orthorhombic Al₅NP₃As (1 0 0) surface (Imm2), slab thickness = 5.6 Å
functional: PBEsol
⟨d_NN⟩: 2.216 Å
height difference between the highest and lowest nuclei in the film: 4.542 Å
minimum atomic pair distance r_min: 1.875 Å

hexagonal Zr-Pt-Pd-Zn compound Zr₃PtPd₂Zn₃ (P6̄2m)
functional: r2SCAN
lattice parameter a: 7.155 Å
cell length c: 3.522 Å
crystal density: 9.334 g/cm³
⟨d_NN⟩: 2.685 Å
minimum atomic pair distance r_min: 2.606 Å

Al4PAs3 (Pm), neutral P vacancy, 32-atom cell
functional: PBEsol
remark: doubtful: the moment doesn't fit the electron count, so bands are partly filled on this k-mesh
total magnetization of the cell: 0.848 μ_B
largest local spin magnetic moment μ_spin: 0.057 μ_B

monoclinic ordered Hf₀.₅Zr₀.₅S₂ (C2/m), ultrathin sheet, 2-layer
functional: HSE06+D3
calculated E_g: 2.0 eV

orthorhombic Ti-Pd-Pt compound Ti₄PdPt₃ (Fmm2)
functional: PBEsol
density of states within about 0.4 eV of the Fermi energy: 1.044 states/eV per atom
enthalpy of mixing ΔH_mix from the Pmma end members TiPt and TiPd: -6.767 meV per atom

tetragonal V-Pt compound VPt (1 0 1) surface (P4/mmm), slab thickness = 19.8 Å
functional: r2SCAN
density of states within about 0.2 eV of the Fermi energy: 0.811 states/eV per atom

VW (P4/nmm), (110) surface, 8.7 Å film
functional: r2SCAN+SOC
workfunction: 4.9 eV

tetragonal Mg-Zr-Ni-Bi compound MgZrNi₂Bi₂ (I4̄2d)
functional: PET-OMat-S (machine-learned potential)
formation energy from the elements: -0.3 eV per atom

hexagonal Ti₃Fe₃AsP₂ (P6̄2m)
functional: PBEsol
density of states within about 0.4 eV of the Fermi energy: 0.760 states/eV per atom
enthalpy of mixing ΔH_mix from the P6̄2m end members TiFeP and TiFeAs: 15.78 meV per atom

tetragonal ThP₂S₆ (P4₂/m)
functional: HSE06
calculated largest energy gap near the Fermi level: 3.499 eV
calculated HOMO-LUMO gap: 3.499 eV

hexagonal perovskite Ba₅Ta₄O₁₅, Sc atom occupying a Ta lattice site (3-fold site), substituted fraction x = 1/4
functional: r2SCAN
lattice parameter a: 5.793 Å
cell length c: 12.03 Å
average distance from the impurity site to the 3 nearest atoms: 2.050 Å
ΔV_atom/V_atom: 1.323 %

tetragonal BaPdZnSb₂ (barium palladium zinc antimonide) (P4/nmm), (1 1 0) surface, slab thickness = 4.8 Å
functional: HSE03+SOC
remark: doubtful
density of states within about 0.2 eV of the Fermi energy: 0.593 states/eV per atom

rhombohedral RbSr₂O₆I (R3̄), Br atom occupying an I lattice site, substituted fraction x = 1/4
functional: LDA
remark: doubtful: it includes the strain energy of another functional's geometry
substitution energy E_sub: 2.9 eV

Sc6Rh5Ge (Immm), neutral Rh vacancy (site 1 of 3), 24-atom cell, from the pure elements
functional: SevenNet-0 (machine-learned potential)
defect formation enthalpy ΔH_f: 2.0 eV

MgZn3Si2O8 (Imm2), Al substituting for Mg, 1 in 4
functional: r2SCAN
substitution energy E_sub: 1.8 eV

tetragonal Sr-Hf-Pd compound SrHfPd₂ (P4/mmm), neutral vacant Pd site, 32-atom host supercell
functional: r2SCAN
average outward displacement of the defect's nearest neighbors: -0.039 Å
largest atomic shift in the host crystal: 0.178 Å

tetragonal Ca-La-Au compound Ca₂LaAu₂ (P4/mbm)
functional: PBEsol
remark: doubtful
density of states within about 0.2 eV of the Fermi energy: 0.710 states/eV per atom

monoclinic Sc-Zn-Al compound Sc₃Zn₉Al₂ (C2/m)
functional: r2SCAN
lattice parameter a: 12.77 Å
lattice parameter b: 9.159 Å
cell length c: 4.106 Å

Ca3Pd2Sn3 (C2/m), (010) surface, 6.9 Å film
functional: HSE12s
workfunction: 3.8 eV

CaAu2GaAl, (100) film, about 8 Å thick, with Mg for the outermost Al
functional: MS-B86bl
workfunction: 3.5 eV

Cd6SSe5 (P31m), neutral O interstitial, 36-atom cell
functional: r2SCAN
calculated largest energy gap near the Fermi level: 1.045 eV
calculated HOMO-LUMO gap: 1.045 eV

stannite Cu₂ZnGeS₄ (I4̄2m)
functional: HISS
calculated largest energy gap near the Fermi level: 2.375 eV
calculated HOMO-LUMO gap: 2.375 eV
experiment: band gap 2.25 eV (stannite, 300 K, direct)

monoclinic La-Pd-Sn compound La₃Pd₂Sn₄ (0 1 0) surface (C2/m), slab thickness = 4.7 Å
functional: r2SCAN+SOC
remark: doubtful: it includes the strain energy of another functional's geometry
surface formation energy: 0.9 J m-2

diamond cubic Sn, Cr at a substitutional site, substituted fraction x = 1/32
functional: HSE06
density of states within about 0.4 eV of the Fermi energy: 0.156 states/eV per atom
largest local spin magnetic moment μ_spin: 3.925 μ_B

tetragonal LaInOSe₂ (1 0 1) surface (P4/nmm), slab thickness = 7.8 Å
functional: HSE06
⟨d_NN⟩: 2.438 Å
height difference between the highest and lowest nuclei in the film: 7.602 Å
minimum atomic pair distance r_min: 2.208 Å

orthorhombic Ir-Ni-Cu-Au compound IrNi₅CuAu (Immm)
functional: SevenNet-l3i5 (machine-learned potential)
volume per atom: 12 Å3/atom

low-pressure Mg₃BN₃, Cr atom occupying a Mg lattice site (4-fold site), substituted fraction x = 1/18
functional: vdW-DF2
remark: doubtful: it includes the strain energy of another functional's geometry
substitution energy E_sub: 3.0 eV

monoclinic Sr₂YTaO₆ (strontium yttrium tantalum oxide) (P2₁/c), Ru atom occupying a Ta lattice site, substituted fraction x = 1/4
functional: r2SCAN+D3(BJ)-ATM
total magnetization of the cell: 3 μ_B

CaIr2Sn2 (P4/nmm), (110) surface, 8.7 Å film
functional: r2SCAN+rVV10
density of states within about 0.2 eV of the Fermi energy: 0.515 states/eV per atom

orthorhombic BaZnO₂ (barium zinc oxide) (Pna2₁), (1 0 0) surface, slab thickness = 12.6 Å
functional: HSE06
surface formation energy: 0.5 J m-2

orthorhombic Y-Cu-Ga compound Y₂Cu₂Ga (Immm)
functional: PET-OMAD-S (machine-learned potential)
formation energy from the elements: -0.4 eV per atom

rhombohedral KIBr₂ (R3̄m)
functional: N12
m_e*: 0.72 mₑ